Computed values

compound	space group	case	functional	remark	result
WPd<sub>12</sub>Sn<sub>3</sub>	P4/mmm, no. 123	-	PET-OMat-S (machine-learned potential)	-	bulk modulus 156 GPa
SnSiGe2	Pm	neutral Ge-on-Si antisite (next to 4 Ge), 32-atom cell	r2SCAN	-	mean outward relaxation of the nearest neighbours around the defect 0.045 angstrom; max. displacement of host atoms 0.047 angstrom
LaRuSbO<sub>6</sub>	P312, no. 149	Bi substitutional on Ru, 1 in 6	vdW-DF2	doubtful: it includes the strain energy of another functional's geometry	substitution energy E<sub>sub</sub> 0.5 eV
CdHg3Se3Te	R3m	neutral Cd vacancy, 32-atom cell, from the pure elements	LDA	doubtful: it includes the strain energy of another functional's geometry	formation enthalpy 2.5 eV
VRh<sub>5</sub>	Cmmm, no. 65	-	SevenNet-l3i5 (machine-learned potential)	-	Voigt–Reuss–Hill shear modulus 88.92 GPa; polycrystalline Young's modulus (Hill) 238.9 GPa; ν<sub>H</sub> 0.344; polycrystalline longitudinal sound velocity 5.800 km/s; transverse elastic wave velocity in the polycrystal 2.831 km/s; Debye temperature from elastic constants 391.9 K
Ca<sub>2</sub>Cu<sub>4</sub>ZnGe<sub>3</sub>	P-4m2, no. 115	neutral vacancy on the Ge sublattice (5-fold site), 30-atom cell, from the pure elements	PET-MAD-S 1.6 (machine-learned potential)	-	formation enthalpy 1.8 eV
mohite (Cu<sub>2</sub>SnS<sub>3</sub>)	-	I substitutional on S (site 3 of 3), 1 in 18	r2SCAN	-	largest on-site spin moment 0.133 μB
Ti<sub>5</sub>RhPd<sub>4</sub>	P4/mmm, no. 123	(110) slab, 8.0 Å film	PBEsol	-	mean density of states in a window of roughly ±0.2 eV centred on E<sub>F</sub> 1.450 states/eV per atom